compound; system; theory; remark; result
reaction CH3NH(a) → CH3N(a) + H(a) on PtSi(011), Si termination, b < a < c axis convention; -; r2SCAN+rVV10//rev-vdW-DF2; the same calculation in rev-vdW-DF2 missed its lab check; intrinsic activation energy of the surface step, from the adsorbed reactant 1.90 eV
vapor-phase ligand metathesis of TaI5 with AlCl3 giving TaClI4 and AlCl2I; -; collision-limit rate theory on PW6B95-D3(BJ)//ωB97X-D3(BJ); "not checked against measurements; no saddle was found, and the real rate may be far lower"; "base-10 logarithm of an upper limit to the limiting high-pressure rate constant k_∞ in cm³ molecule⁻¹ s⁻¹ at 100 °C -9.7; base-10 logarithm of an upper limit to the limiting high-pressure rate constant k_∞ in cm³ molecule⁻¹ s⁻¹ at 200 °C -9.7; base-10 logarithm of an upper limit to the limiting high-pressure rate constant k_∞ in cm³ molecule⁻¹ s⁻¹ at 300 °C -9.6; base-10 logarithm of an upper limit to the limiting high-pressure rate constant k_∞ in cm³ molecule⁻¹ s⁻¹ at 400 °C -9.6"
one adsorbed iridium atom at a step with a triangular microfacet (B type) on the (111) surface of copper; -; transition-state theory on r2SCAN+rVV10; "this method missed its lab check on barriers; the adatom is metastable, as it's lower once it enters or rearranges the surface"; "jump rate per path over the step edge to the lower terrace at 25 °C 0.0013 s⁻¹; jump rate per path over the step edge to the lower terrace at 100 °C 1.5 s⁻¹; jump rate per path over the step edge to the lower terrace at 250 °C 4300 s⁻¹; jump rate per path over the step edge to the lower terrace at 400 °C 360000 s⁻¹"
amorphous indium gallium zinc oxide with an atomic ratio of In:Ga:Zn = 3:1:1; "O atom (bonded to 2 In and 1 Ga; 3.35 Å from the defect) at an O vacancy (charge +2; the missing O was bonded to 3 In; nearest metals In at 2.6 Å, In at 2.6 Å, In at 2.7 Å, In at 3.1 Å and In at 3.5 Å)"; r2SCAN meta-GGA; "not checked against measurements; a learned potential made the glass; without the cell's charged background, about 0.2 eV higher per unit of positive charge; with the core hole its sign may differ"; "initial-state contribution to the O 1s binding energy shift from the average over O atoms in the defect-free film 0.34 eV; initial-state oxygen 1s core-electron binding energy minus that of the same atom without the defect 0.10 eV"
gaseous SnOBr; name: bromooxotin; ωB97M-V without VV10//ωB97X-D3(BJ); -; dipole moment 3.17 D
amorphous In-Zn-O with In:Zn = 1:1; In atom (bonded to 6 O at 2.07 to 2.31 Å) (the lower in coupling of 2 such), defect-free, quenched sample 2; r2SCAN with semicore states; "such values missed their lab check, which had only other elements; a learned potential made the glass; the sign means little, as η is near 1"; ¹¹⁵In nuclear quadrupole coupling constant (C_Q) 239 MHz
fragmentation of gaseous C2HCl3⁺ to CCl2CCl⁺ and a neutral H atom; parent molecule: trichloroethylene; ωB97M-V//ωB97X-D3(BJ); not checked against measurements; 0 K dissociation energy 4.20 eV
4H-SiC; Sb_C, 4H polytype, hexagonal (h) C site, neutral, 1 unpaired electron, 1e20 defects/cm³, averaged over directions; PBEsol (partly with r2SCAN force constants) + T-matrix and Boltzmann transport; "the same calculation in r2SCAN missed its lab check; leaves out scattering by the defect's spin or reorientation; from a small supercell, whose images affect the defect strongly; sensitive to a small gap between the defect's levels"; "phonon thermal conductivity at 300 K with the defect's mass mismatch but unchanged force constants 148 W m⁻¹ K⁻¹; LTC at 300 K with the defect modelled solely by changes in interatomic force constants 217 W m⁻¹ K⁻¹"
ZnO; Cl_O, with the pure elements as reservoirs; rev-vdW-DF2 with HSE06 band edges; "not converged with the cell's size; not checked against measurements"; "midgap formation energy 0.88 eV; energetically most favorable charge state, Fermi level halfway between VBM and CBM 1 e"
the aqueous cleavage of the Si-N bond of SiH(NH2)2-NHSiH3 (a cluster model of hydrogen-rich nitride or polysilazane) by HF2⁻; 3 further explicit waters, etchant at 1 mol/L, associative path; LC-ωPBE-D3(BJ)/SMD//B3LYP-D4; this method missed its lab check; "Gibbs free energy of the third intermediate (adduct) relative to the separated reactants at 25 °C 21.9 kJ/mol; ΔG(TS4) vs. separated reactants (Si–N cleavage, 25 °C) 36.5 kJ/mol; G_rel of the product complex (25 °C, reference: infinitely separated reactants) -41.0 kJ/mol"
gas-phase reaction GaBr → Ga + Br; -; ωB97M-V//PBE0-D3(BJ); not checked against measurements; "bond-breaking enthalpy at 298 K 392.8 kJ/mol; free energy change ΔG for the reaction at 298 K, 1 bar 365 kJ/mol; free energy change ΔG for the reaction at 500 K, 1 bar 346 kJ/mol; free energy change ΔG for the reaction at 700 K, 1 bar 326 kJ/mol"
gas-phase dissociation ZnH(SMe)⁻ → ZnH + SMe⁻; -; ωB97M-V//ωB97X-D3(BJ); not checked against measurements; 0 K dissociation energy 1.66 eV